Relaxed structures from a DFT study of Re on Si's site in SiC (P63mc); 4H polytype, on the Si site with 4 C at 1.89 to 1.90 Å

They can include metastable forms, forms that only their symmetry keeps from distorting, and reference structures, such as a clean host or a free molecule. Many lattices were held, and may come from another functional. Learned potentials proposed many of the starting structures, and made any amorphous part.

A supercell with the defect (80 C, 1 Re and 79 Si atoms, charge -1), relaxed in r2SCAN:
160
Lattice="-6.1558 10.6622 0 7.6948 -2.6655 -10.0772 -12.3116 -5.3311 0" pbc="T T T"
Si -3.078 -5.329 -10.076
Si -4.616 -2.668 -10.075
Si -1.536 -2.665 -10.075
Si 4.616 -2.674 -10.069
Si -9.229 0.005 -10.073
Si -6.151 0 -10.075
Si -3.075 -0.003 -10.074
Si 3.077 -0.001 -10.073
Si 6.154 -0.004 -10.073
Si -10.766 2.667 -10.074
Si -4.611 2.667 -10.074
Si 1.532 2.669 -10.068
Si 4.614 2.667 -10.073
C -6.159 -5.332 -8.185
C -3.082 -5.324 -8.187
C -7.694 -2.665 -8.185
C -4.621 -2.672 -8.186
C -1.541 -2.666 -8.188
C 1.526 -2.651 -8.191
C 4.616 -2.665 -8.184
C -9.201 0.008 -8.187
C -6.145 0 -8.187
C -3.085 -0.024 -8.188
C 0.007 -0.018 -8.19
C 3.078 0 -8.185
C -1.543 2.56 -8.229
C -10.752 2.689 -8.187
C -7.69 2.669 -8.19
C -4.616 2.666 -8.188
C 1.539 2.665 -8.183
C -6.182 5.336 -8.192
C -3.168 5.38 -8.232
C 0.104 5.391 -8.232
Si -4.614 -6.21 -7.557
Si -6.159 -3.558 -7.557
Si -3.078 -3.552 -7.557
Si -0.003 -3.552 -7.559
Si -7.682 -0.886 -7.557
Si -4.615 -0.898 -7.558
Si -1.538 -0.891 -7.558
Si 1.536 -0.89 -7.557
Si 4.614 -0.892 -7.556
Si -9.226 1.782 -7.557
Si -6.15 1.78 -7.559
Si -3.081 1.754 -7.561
Si -0.001 1.758 -7.561
Si 3.074 1.777 -7.557
Si -7.703 4.447 -7.559
Si -4.638 4.451 -7.565
Si 1.567 4.452 -7.564
Si -3.095 7.117 -7.562
Si 0.02 7.126 -7.563
Re -1.528 4.45 -7.491
C -7.697 -6.222 -5.661
C -9.236 -3.554 -5.663
C -6.157 -3.555 -5.662
C -3.078 -3.553 -5.662
C -10.77 -0.884 -5.664
C -7.691 -0.887 -5.662
C -4.616 -0.89 -5.662
C -1.539 -0.889 -5.662
C 1.538 -0.889 -5.661
C -12.308 1.776 -5.665
C -9.23 1.779 -5.662
C -6.152 1.779 -5.665
C -3.076 1.774 -5.662
C -0.004 1.776 -5.663
C -10.773 4.445 -5.661
C -7.696 4.444 -5.663
C -4.619 4.446 -5.665
C -6.157 7.109 -5.663
C -3.083 7.106 -5.664
C -1.541 4.44 -5.46
Si -6.158 -5.334 -5.039
Si -7.697 -2.666 -5.042
Si -4.617 -2.666 -5.039
Si -1.537 -2.665 -5.039
Si -12.314 -0.001 -5.013
Si -9.234 0.001 -5.041
Si -6.152 0.004 -5.042
Si -3.076 0.002 -5.039
Si -0.001 0.005 -5.041
Si 3.077 -0.001 -5.04
Si -10.774 2.663 -5.042
Si -7.69 2.667 -5.041
Si -4.608 2.67 -5.042
Si -1.539 2.668 -5.011
Si 1.532 2.671 -5.044
Si -9.234 5.332 -5.038
Si -6.153 5.331 -5.04
Si -3.075 5.329 -5.012
Si -4.614 7.994 -5.041
Si -1.539 7.986 -5.043
C -9.234 -5.332 -3.15
C -10.774 -2.664 -3.152
C -7.698 -2.667 -3.155
C -4.619 -2.667 -3.152
C -9.23 0.002 -3.15
C -6.153 0.003 -3.156
C 0 0.001 -3.152
C -13.85 2.663 -3.151
C -10.772 2.663 -3.153
C -7.69 2.665 -3.155
C -12.313 5.329 -3.152
C -9.234 5.33 -3.151
C -7.693 7.997 -3.15
C -4.615 7.995 -3.151
C -12.296 0.008 -3.119
C -3.077 -0.003 -3.149
C -1.54 2.645 -3.117
C -4.615 2.666 -3.149
C -6.157 5.332 -3.149
C -3.095 5.339 -3.117
Si -10.773 -4.441 -2.521
Si -7.694 -4.443 -2.52
Si -12.314 -1.778 -2.514
Si -9.235 -1.776 -2.522
Si -6.161 -1.774 -2.528
Si -3.078 -1.777 -2.519
Si -13.851 0.885 -2.514
Si -10.767 0.889 -2.506
Si -7.692 0.888 -2.521
Si -4.613 0.889 -2.519
Si -1.538 0.881 -2.503
Si -9.232 3.547 -2.526
Si -15.387 3.552 -2.52
Si -12.31 3.551 -2.52
Si -6.153 3.555 -2.519
Si -3.076 3.554 -2.513
Si -10.774 6.217 -2.519
Si -7.694 6.218 -2.518
Si -4.622 6.223 -2.503
Si -6.148 8.889 -2.525
C -10.768 -4.439 -0.626
C -12.313 -1.78 -0.617
C -9.237 -1.775 -0.627
C -6.17 -1.769 -0.645
C -13.85 0.889 -0.617
C -10.768 0.887 -0.615
C -7.693 0.888 -0.628
C -4.615 0.887 -0.623
C -1.538 0.88 -0.611
C -9.232 3.537 -0.643
C -15.382 3.555 -0.625
C -12.307 3.553 -0.624
C -6.155 3.555 -0.622
C -3.079 3.553 -0.616
C -13.847 6.22 -0.625
C -10.773 6.218 -0.63
C -7.696 6.218 -0.627
C -4.623 6.224 -0.61
C -9.233 8.883 -0.627
C -6.138 8.896 -0.641
Si -7.697 -2.663 -0.003
Si -6.157 0 -0.002
Si -7.694 2.663 -0.001
Si -15.386 5.332 -0.001
Si -9.236 5.313 -0.012
Si -10.788 8.003 -0.015
Si -7.678 8.005 -0.015
